compound  symmetry  theory  calculated band gap [eV]
Tl2SCl4Br2  I4/mmm  DD-RSH-CAM  3.19